DFT results

Formula	Space group	Case	Method	Remark	Result
monoclinic Ta$_{3}$Nb$_{5}$As$_{3}$P$_{5}$	Cm	$\mathrm{P_{As}}^{×}$ defect (site 2 of 3), 32-atom cell	HSE06 hybrid DFT	-	N(E) within ~0.4 eV of E$_{F}$ 0.141 states/eV per atom
Hf2Nb2CoNiGe4	Cm	-	PET-OMat-S (machine-learned potential)	-	ΔE$_{f}$ -0.55 eV per atom
triclinic Li$_{2}$AgMnCl$_{6}$	P1	$\mathrm{Se_{Cl}}$ defect (site 5 of 6), 16.7% Se	mBJ	doubtful: the run may have ended in a false, metastable or unconverged electronic or spin state	calculated widest band gap in the vicinity of the Fermi level 0.760 eV; calculated E$_{gap}$ (HOMO-LUMO) 0.760 eV
trigonal Y$_{3}$Ag$_{2}$Al	P$\bar{3}$m1	(10$\bar{1}$0)-oriented surface, 17.5 Å film	DFT (PBEsol)	-	E$_{surf}$ 1.23 J m-2